| Compound | Space group | Case | Theory | Remark | Result | observed |
|---|---|---|---|---|---|---|
| niobium monoxide | Pm-3m, cubic | (001) plane strained biaxially by -1% | PBEsol | - | density of states within about 0.2 eV of the Fermi level 0.369 states/eV per atom; energy relative to the unstrained cell 4.970 meV/atom; mean in-plane stress, positive in tension -6.793 GPa | - |
| barium zirconium hafnium oxide (Ba2ZrHfO6) | P4/mmm, tetragonal | optimization started from an orthorhombic Pmmm cell | HSE06@PBE | - | computed band gap 5.09 eV | - |
| rock-salt hafnium nitride | - | - | LAK | - | density of states at the Fermi level 0.308 states/eV per atom; mean Fermi velocity 10.88 10⁵ m/s | - |
| epsilon-iron monosilicide | P213, cubic | - | MACE-MPA-0 (machine-learned potential) | - | volume 10.7 Å³ per atom | - |
| Ni2Al5 intermetallic | I4/mmm, tetragonal | -1.2% uniaxial deformation along [110] | PBEsol | - | volume 13.6 Å³ per atom | - |
| CrFeIr4Ge2 | R-3m | - | PBEsol | - | formation energy 0.00 eV per atom | - |
| chromium molybdenum nitride (CrMoN2) | Pmm2, orthorhombic | - | r2SCAN | - | density of states within about 0.2 eV of the Fermi level 0.607 states/eV per atom; mean Fermi velocity 3.599 10⁵ m/s | - |
| AlBN2 | R3m, rhombohedral | at a pressure of 10 GPa | LDA | - | computed smallest direct gap 3.863 eV | - |
| ZnSe2 | Pa-3 | on the lattice of CdSe2 | LDA | - | computed smallest direct gap 0.482 eV | - |
| TaNbTiSi6 | P2 | - | LDA | doubtful: it includes the strain energy of another functional's geometry | formation energy -0.64 eV per atom | - |
| gallium aluminum arsenide (Ga4AlAs5) | I-4, tetragonal | - | PET-MAD-S 1.6 (machine-learned potential) | - | formation energy -0.48 eV per atom | - |
| tin germanide (SnGe) | C2/m, monoclinic | - | PBE | - | density of states at the Fermi level 0.506 states/eV per atom; shear modulus (Hill average) 22.11 GPa; Young's modulus (Hill average) 58.56 GPa | - |
| Si5Ge7 | Cm, monoclinic | at a pressure of 3 GPa | GFN1-xTB (tight binding) | - | computed band gap 0.00 eV | - |
| hafnium tungsten carbide (HfW4C5) | R-3m, rhombohedral | - | PET-OMat-S (machine-learned potential) | - | elastic constant C44 199.7 GPa | - |
| bismuth titanium aluminum oxide (Bi3TiAl2O9) | P4/mmm, tetragonal | at a pressure of 4 GPa | LDA | - | volume 10.7 Å³ per atom | - |
| Ruddlesden–Popper Zr2Ba3O7 | - | - | r2SCAN | - | computed band gap 3.72 eV | - |
| Co3Ni2 intermetallic | C2/m, monoclinic | - | PBEsol | - | volume 10.4 Å³ per atom | - |
| ruthenium cobalt nickel germanide (RuCoNiGe6) | P3m1, trigonal | - | MACE-MPA-0 (machine-learned potential) | - | lowest optical phonon at the zone centre (negative if imaginary) 53.45 cm⁻¹ | - |
| cadmium metastannate | R32, rhombohedral | keeping the ZnSnO3 lattice | vdW-DF-cx | - | electron effective mass 0.20 electron masses | - |
| indium gallium phosphide (In2GaP3) | Imm2, orthorhombic | - | r2SCAN | doubtful: it includes the strain energy of another functional's geometry | formation energy -0.40 eV per atom | - |
| Cd2Zn2SSe3 | Pm | - | SevenNet-l3i5 (machine-learned potential) | - | volume 25.9 Å³ per atom | - |
| niobium tungsten oxide (Nb3WO8) | C2/m, monoclinic | (001) plane strained biaxially by -1.5% | WC | - | density of states within about 0.4 eV of the Fermi level 0.428 states/eV per atom | - |
| gold aluminum selenide (AuAlSe2) | Pmn21, orthorhombic | +2.4% uniaxial deformation along [100] | LDA | - | electron effective mass 0.29 electron masses | - |
| Au3Ag2In2Bi3 | C2/m | +3% shear strain between [100] and [010] | PBEsol | - | mean distance to the nearest neighbour 2.819 Å; shortest distance from Au to its first shell of neighbours 2.743 Å; longest distance from Au to its first shell of neighbours 3.196 Å | - |
| copper indium gallium oxide (Cu2InGaO4) | P-3m1, trigonal | - | PBEsol | without LO-TO splitting | highest zone-center phonon 725 cm⁻¹ | - |
| Bi2O2Se | I4/mmm | -0.8% uniaxial strain along [001] | PBEsol+D3(BJ) | without LO-TO splitting | highest zone-center phonon 466 cm⁻¹ | - |
| cuprous oxide | Pn-3m, cubic | +1.5% uniaxial deformation along [111] | PBEsol | - | computed band gap 0.53 eV | unstrained Cu2O (Pn-3m): band gap 2.0 eV (bulk) |
| NbB2 | P6/mmm | at 16 GPa | r2SCAN | - | density of states within about 0.2 eV of the Fermi level 0.306 states/eV per atom; mean Fermi velocity 8.980 10⁵ m/s | - |
| GeBi3SbSe7 | P3m1, trigonal | - | HSEsol | doubtful: the step to a band edge, which was taken from another method's bands, may not hold here | computed band gap 0.49 eV | - |
| thulium antimonide | Fm-3m, cubic | - | r²SCAN+D4 | - | density of states within about 0.2 eV of the Fermi level 2.562 states/eV per atom; mean Fermi velocity 1.297 10⁵ m/s; spin polarisation near the Fermi level -86.86 %; largest spin moment on one atom 1.557 μB | - |
| niobium tungsten rhenium sulfide (NbWReS6) | - | two-dimensional structure | WC | - | computed band gap 1.37 eV | - |
| CSi3O8 | C2/m, monoclinic | - | PBE | - | lowest optical phonon at the zone centre (negative if imaginary) -431.0 cm⁻¹; mean electronic relative permittivity 4.269 | - |